Computed values

crystal & system & theory & remark & reaction energy ΔEr per molecule inserted into the monolayer (from 1.84 to 3.69 molecules/nm², negative if downhill) [eV] \\
\hline
bare monoclinic WO3(001) & ordered monolayer of the amine C10H6F17N (R-NH2 → RNH2*, R = 1H,1H,2H,2H-perfluorodecyl) & r2SCAN+rVV10 on rev-vdW-DF2 geometries & not checked against measurements; a small difference, which magnifies errors & -2.3 \\